An O atom (bonded to 1 In, 1 Ga and 1 Zn; 3.17 Å from the defect) at an O vacancy holding two H (charge 0; as two H on metals; the missing O was bonded to 2 In, 1 Ga and 1 Zn; nearest metals In at 2.0 Å, Ga at 2.3 Å, In at 2.5 Å, Zn at 2.5 Å and Zn at 3.4 Å) in low-density a-InGaZnO$_{4}$ (ρ = 4.75 g/cm³) was studied in LAK on r2SCAN geometries (remark: such values missed their lab check; a learned potential made the glass), where its quadrupole coupling C_Q of ¹⁷O equals 5.88 MHz.